| crystal | symmetry | case | functional | remark | result |
|---|---|---|---|---|---|
| cinnabar-type HgO(20-21) slab | - | O termination above a half-occupied layer of Hg and Hg, from the bulk band edges | hybrid DFT (HSE06) | - | ionization potential (IP) 6.97 eV |
| orthorhombic barium yttrium sulfide BaY4S6(130) slab | Cmcm, #63 | Ba (out of BaS) termination above S (out of BaS) and 2 S | DFT (r2SCAN) | - | WF 2.43 eV |
| β-Si3N4 | - | Au hopping between interstitial positions, charge state -1 | hybrid DFT (HSE06) | this method missed its lab check | E_m along [0 0 1] 0.16 eV |
| CaBiCuS3 | P21/m | (10-1) surface, ending in Ca over S | DFT (r2SCAN) | - | half the trace of the surface stress tensor (tensile positive) -0.8 N/m |
| Ge(SeO3)2 | P21/c | O vacancy, site 4e at 0.28 0.16 0.98 | r2SCAN with HSE06 band edges | - | ZPL position for electron capture by a center of charge +1 3.31 eV; relaxation energy E_rel (electron capture, initial charge +1) 1.08 eV; average phonon energy for electron capture in charge state +1 62 meV; classical barrier for nonradiative electron capture in the +1 charge state 1.16 eV; vertical emission energy for radiative electron capture by the +1 state 2.24 eV; emission FWHM at 300 K for electron capture in charge state +1 0.67 eV |
| orthorhombic barium strontium silicide BaSrSi | Pnma, #62 | neutral missing Sr atom (V_Sr), μ_Sr at the Sr-rich limit | DFT (r2SCAN) | - | defect formation energy (no ionic relaxation) 2.70 eV |
| PbFCl-type NdSF | - | missing Nd atom (V_Nd) | r2SCAN with HSE06 band edges | further charges may be stable; 4f levels left out | ε(+1/-1) − E_v 1.03 eV; E_c − ε(+1/-1) 1.13 eV; ε(-1/-2) − E_v 1.18 eV; E_c − ε(-1/-2) 0.98 eV; ε(-2/-3) − E_v 1.24 eV; E_c − ε(-2/-3) 0.92 eV |
| diamond cubic Si | Fd-3m, #227 | Co on a lattice site (Co_Si) | r2SCAN with HSE06 band edges | - | number of singly occupied orbitals in the +1 charge state 0.00; number of singly occupied orbitals in the 0 charge state 1 |
| columbite-type MgV2O6 | - | Li substituting for Mg (Li_Mg), in the growth limit that most favours this defect | r2SCAN with HSE06 band edges | - | formation energy ΔE_f with the Fermi level at the center of the bandgap 0.76 eV |
| 3C-SiC | - | O substituting for C (O_C) | r2SCAN with HSE06 band edges | further charges may be stable | ε(+2/+1) − E_v 1.93 eV; E_c − ε(+2/+1) 0.30 eV |
| Mg2Sn2As3P | C2 | (100) surface, ending in half a plane of As over MgSn | r2SCAN+rVV10 | - | energy of occupied surface states above the valence band maximum 0.27 eV; depth of empty surface states below the conduction band minimum 0.19 eV; half the trace of the surface stress tensor (tensile positive) 1.0 N/m |
| rhombohedral Sb2Te2S | R-3m, #166 | - | r2SCAN+rVV10 | - | energy above the hull (EAH) 2 meV per atom; E_coh per atom 2.92 eV atom⁻¹; density 5.88 g/cm^3; ΔE_f with SOC -0.180 eV atom⁻¹ |
| α-CaF2 | - | pair made of O substituting for F and a missing Ca atom (O_F–V_Ca) | hybrid DFT (HSE06) | O_F–v_Ca(-3) may not be converged; O_F–v_Ca can rearrange into a lower defect | total magnetisation (charge state -3) 0 μ_B |
| cubic Mg-Ag-In compound MgAg2In | Fm-3m, #225 | Cu at infinite dilution | DFT (r2SCAN) | it replaces Ag | solution enthalpy at the solid solubility limit 0.21 eV; solute relaxation volume -5.9 Å³ per solute atom |
| orthorhombic BaZn2Si2O7 | Cmcm, #63 | La substituting for Ba (La_Ba) | r2SCAN with HSE06 band edges | further charges may be stable | number of singly occupied orbitals in the +1 charge state 0.00; number of singly occupied orbitals in the 0 charge state 1 |
| Lu0.7Bi1.3Sn2O7 | Fd-3m | random alloy | DFT (r2SCAN) | The cell didn't keep the structure that is given, since the atoms of one kind of site moved 0.27 Å together, so its values are those of a distorted form | mixing energy -9.1 meV per atom; enthalpic interaction parameter -0.220 eV per shared site; density 8.35 g/cm^3; excess volume relative to Vegard's law 1.9 % |
| triclinic ordered Hf0.875Zr0.125O2 | P1, #1 | missing O atom (V_O), 1a position with (x, y, z) = (0.19, 0.55, 0.4) | r2SCAN with HSE06 band edges | further charges may be stable | ZPL position for hole capture by a center of charge +1 3.53 eV; E_rel (h⁺ capture at q = +1) 1.07 eV; mean phonon energy E_ph for capture of a hole by the +1 charge state 51 meV; Huang–Rhys factor (lower bound) for hole capture in the +1 charge state 21.1; classical barrier ΔE_b for non-radiative hole capture in the +1 charge state 1.43 eV; E_em (radiative h⁺ capture, initial charge +1) 2.46 eV |
| Sr2Cu2HfS5 | C2/m | (20-1) surface, ending in half a plane of HfS2 over Cu | DFT (r2SCAN) | - | half the trace of the surface stress tensor (tensile positive) -0.7 N/m |
| pyrochlore Tm2Ti2O7 | - | Mg substituting for Tm (Mg_Tm) | r2SCAN with HSE06 band edges | - | number of unpaired electrons outside 4f shells in charge state +2 1; number of unpaired electrons outside 4f shells in charge state +1 0.00; number of unpaired electrons outside 4f shells in charge state -1 0.00 |
| Hf0.75V0.25N | Fm-3m, #225 | randomly substituted solid solution | DFT (r2SCAN) | - | formation energy -1.75 eV atom⁻¹ |
| tetragonal cadmium beryllium sulfide CdBeS2 | I-42d, #122 | missing S atom (V_S), in the growth limit that most favours this defect | r2SCAN with HSE06 band edges | - | formation energy (charge +2, Fermi level at VBM) -1.37 eV; formation energy (charge +1, Fermi level at VBM) 0.22 eV; formation energy (charge 0, Fermi level at VBM) 1.51 eV; formation energy (charge -1, Fermi level at VBM) 5.22 eV; formation energy (charge -2, Fermi level at VBM) 8.83 eV |
| monoclinic strontium copper zinc oxide Sr9Cu2Zn4O14 | C2/m, #12 | missing Sr atom (V_Sr), Wyckoff 4i, at 0.19 0 0.07 in direct coordinates | r2SCAN with HSE06 band edges | further charges may be stable | ZPL position for electron capture by a center of charge -1 2.22 eV; relaxation energy E_rel (electron capture, initial charge -1) 0.77 eV; average phonon energy for electron capture in charge state -1 55 meV; lower bound to the Huang-Rhys S factor for electron capture at a centre in charge state -1 13.9; classical barrier for nonradiative electron capture in the -1 charge state 0.69 eV; vertical emission energy for radiative electron capture by the -1 state 1.45 eV |
| monoclinic ordered CdSiAs0.5P1.5 | C2, #5 | O substituting for P (O_P), Wyckoff position 4c at (0.25, 0.24, 0.3), growth conditions giving the defect its lowest formation energy | r2SCAN with HSE06 band edges | - | formation energy (charge +1, Fermi level at VBM) 1.06 eV; formation energy (charge 0, Fermi level at VBM) 2.65 eV; formation energy (charge -1, Fermi level at VBM) 4.01 eV; formation energy (charge -2, Fermi level at VBM) 6.22 eV; formation energy (charge -3, Fermi level at VBM) 8.37 eV |
| tetragonal V-Pt compound VPt(101) slab | P4/mmm, #123 | VPt termination above VPt | DFT (r2SCAN) | - | outward displacement of the outermost Pt atoms relative to the slab centre -0.03 angstrom; outward displacement of the outermost V atoms relative to the slab centre -0.01 angstrom |